DFT results

substitutional Si on the C site near the interface of SiO2 on the polar faces of 4H-SiC, model 3, in 4H-SiC, 3.0 Å from interface 2 on the C face (000-1) facing SiO2, bonded to 4 Si
functional: HISS
remark: one site in one model; shallow levels aren't counted
stable charge with the Fermi level at the VBM of 4H-SiC: 1 e
stable charge with the Fermi level at the CBM of 4H-SiC: -1 e